According to ωB97M-V//ωB97X-D3(BJ), the gas-phase abstraction Cu(N,N'-diisopropylacetamidinate) + CH3 → Cu(CH3CH(CH2)NC(CH3)NCH(CH3)CH3) + CH4 (iPr-amd: N,N'-diisopropylacetamidinate) (remark: this method missed its lab check on transition metals' reaction enthalpies) has a Gibbs free energy of reaction at 300 °C and 1 bar of -32.7 kJ/mol and a Gibbs free energy of reaction at 400 °C and 1 bar of -31.1 kJ/mol.